Mg3Pd4Al (space group I4/mmm), neutral Al vacancy, 32-atom cell / r2SCAN+D3(BJ) / density of states within about 0.4 eV of the Fermi level: 0.344 states/eV per atom
chalcopyrite GaCuSe$_{2}$ / HSE06 / calculated smallest direct gap: 1.358 eV; vs lab value: band gap = 1.65 eV (chalcopyrite, 298 K)
Ag$_{2}$PtRh$_{2}$Pd (space group C2/m) / MACE-MPA-0 (machine-learned potential) / volume: 16 Å³/atom
CoPt2Ni (space group Pmm2), neutral Pt-on-Ni antisite, 32-atom cell / r²SCAN / mean outward shift of the defect site's first shell of neighbours: 0.039 Å / largest shift of a host atom: 0.115 Å